{"compound": "RbCrP2Se4S3", "space_group": "C2", "method": "r2SCAN+rVV10", "mean electron effective mass [m_e]": 3.30}
{"compound": "Sr2Pt3O8", "space_group": "C2/m", "method": "DFT-r2SCAN", "mean electron effective mass [m_e]": 2.30}
{"compound": "SiC", "space_group": "P6_3mc", "method": "DFT-r2SCAN", "mean electron effective mass [m_e]": 0.42, "expt.": "SiC (alpha, wurtzite, P63mc): electron mass 0.6 m_e (300 K)"}
{"compound": "Ba3CaCo2O8", "space_group": "P-3m1", "method": "r2SCAN+U", "mean electron effective mass [m_e]": 9.60}
{"compound": "PbSn(PO4)2", "space_group": "P2_1/c", "method": "DFT-r2SCAN", "mean electron effective mass [m_e]": 1.70}
{"compound": "AuSbSe", "space_group": "C2/c", "method": "r2SCAN+rVV10", "mean electron effective mass [m_e]": 0.23}
{"compound": "Bi3AsS6", "space_group": "Cmc2_1", "method": "r2SCAN+rVV10", "mean electron effective mass [m_e]": 0.76}
{"compound": "ZnIn2TeS3", "space_group": "P1", "method": "r2SCAN+rVV10", "mean electron effective mass [m_e]": 0.20}
{"compound": "Sn5(BF4)F9", "space_group": "P21/c", "method": "r2SCAN+rVV10", "mean electron effective mass [m_e]": 4.80}
{"compound": "HgZn(SCN)4", "space_group": "I-4", "method": "DFT-r2SCAN", "mean electron effective mass [m_e]": 2.70}
{"compound": "RbPaNpO6", "space_group": "Imma", "method": "DFT-r2SCAN", "mean electron effective mass [m_e]": 4.40}
{"compound": "C3H3N3O2", "space_group": "P2_1/c", "method": "r2SCAN+rVV10", "mean electron effective mass [m_e]": 3.30}
{"compound": "Cs2NaAu3(CN)6", "space_group": "P6_3/mmc", "method": "DFT-r2SCAN", "mean electron effective mass [m_e]": 0.43}
{"compound": "KHfSe2F", "space_group": "P2_1/m", "method": "r2SCAN+rVV10", "mean electron effective mass [m_e]": 0.64}
{"compound": "Li2FeWO6", "space_group": "P1", "method": "r2SCAN+U", "mean electron effective mass [m_e]": 1.70}
{"compound": "Na2Se2", "space_group": "P63/mmc", "method": "r2SCAN+rVV10", "mean electron effective mass [m_e]": 0.37}
{"compound": "Ag3CuI4", "space_group": "I-42m", "method": "r2SCAN+rVV10", "mean electron effective mass [m_e]": 0.20}
{"compound": "Na6PdP2", "space_group": "R-3m", "method": "DFT-r2SCAN", "mean electron effective mass [m_e]": 0.50}
{"compound": "Cr2TiO5", "space_group": "Cmcm", "method": "r2SCAN+U", "mean electron effective mass [m_e]": 2.40}
{"compound": "YSiBO5", "space_group": "P3_1", "method": "DFT-r2SCAN", "mean electron effective mass [m_e]": 3.10}
{"compound": "HgP2", "space_group": "R3m", "method": "r2SCAN+rVV10", "mean electron effective mass [m_e]": 0.23}
{"compound": "RbAsP2O8", "space_group": "P-3", "method": "DFT-r2SCAN", "mean electron effective mass [m_e]": 1.40}
{"compound": "LuBi(BO3)2", "space_group": "R-3", "method": "DFT-r2SCAN", "mean electron effective mass [m_e]": 1.20}
{"compound": "BaYAgO3", "space_group": "P2_1/m", "method": "DFT-r2SCAN", "mean electron effective mass [m_e]": 0.81}